[HSEsol] ordered ScGa0.5Al0.5O3 (space group No. 146): calculated widest band gap in the vicinity of the Fermi level = 6.209 eV, calculated energy gap between occupied and unoccupied states = 6.209 eV
[PBE] NbSi (space group No. 225): cell length a = 5.145 Å, ρ = 5.901 g/cm^3, average nearest-neighbor distance = 2.572 Å, average bond length from Si to its 6 closest atoms = 2.572 Å
[LDA] CuInPI (11-20) surface (space group No. 160), 18.6 Å film: surface formation energy = 0.5 J m⁻²
[PET-OMat-S (machine-learned potential)] rock-salt PbTe (space group No. 225), neutral lead interstitial, 32-atom cell, Te-rich: defect formation enthalpy ΔH_f = 2.6 eV